CsNaO2 in C2/c, monoclinic by r2SCAN meta-GGA -> average Na-site bond length (4 nearest neighbors) 2.259 Å